Simulation summary

the transition state in the aqueous cleavage of the Mo-O bond of MoO2(OH)-OMoO2OH (a cluster model of MoO3) by acid hydrolysis with H3O⁺, 3 further explicit waters, etchant at 1 mol/L, hydrolysis; at this point: Mo-O breaks by B3LYP-D4/C-PCM => Mo-O bond distance (bond to the leaving group) 3.052 angstrom, imaginary frequency magnitude 52 cm⁻¹